r2SCAN+rVV10 gives CsRbCl in R3m, rhombohedral a ΔE vs. competing phases of 89 meV per atom.
r2SCAN+rVV10 predicts that NaBaAs in Pnma, orthorhombic has a ΔE vs. competing phases of 6 meV per atom.
r2SCAN+rVV10 predicts that NbNS4 in P-1, triclinic has a ΔE vs. competing phases of 45 meV per atom.
r2SCAN meta-GGA gives Ag2TeI6 in Cc a ΔE vs. competing phases of 13 meV per atom.
r2SCAN meta-GGA gives RuSbO4 in I41md, tetragonal a ΔE vs. competing phases of -8 meV per atom.
r2SCAN meta-GGA predicts that Na2RuTaO6 in P21/c has a ΔE vs. competing phases of 20 meV per atom.
r2SCAN+rVV10 gives GdBrCl in R3m, rhombohedral a ΔE vs. competing phases of 4 meV per atom.
r2SCAN meta-GGA predicts that Sr2CaAg2 in P4/mbm, tetragonal has a ΔE vs. competing phases of 2 meV per atom and a DOS at the Fermi level of 0.75 per eV per atom.
r2SCAN meta-GGA gives Ca2Fe3O8 in P-1, triclinic a ΔE vs. competing phases of 5 meV per atom.
r2SCAN meta-GGA predicts that Ba2TaMoO6 in P4/mmm, tetragonal has a ΔE vs. competing phases of 6 meV per atom.
r2SCAN meta-GGA gives Na3Cu7S7 in R3m, rhombohedral a ΔE vs. competing phases of 23 meV per atom and a DOS at the Fermi level of 0.60 per eV per atom.
r2SCAN meta-GGA gives Ti3Pt3BeSb2 in P3m1, trigonal a ΔE vs. competing phases of 82 meV per atom.
r2SCAN+U predicts that MnFe2TcO6 in R3 has a ΔE vs. competing phases of 26 meV per atom.
r2SCAN+rVV10 predicts that Cs2CuHg2O4 in P2/m, monoclinic has a ΔE vs. competing phases of 28 meV per atom.
r2SCAN meta-GGA predicts that Ca3SnH2 in Cmcm, orthorhombic has a ΔE vs. competing phases of -30 meV per atom.
r2SCAN meta-GGA predicts that α-PbF2 in Pnma has a ΔE vs. competing phases of 27 meV per atom and a cohesive energy of 4.06 eV/atom. Measurements on it find a cohesive energy of 244.2 kcal/mol (PbCl2 type).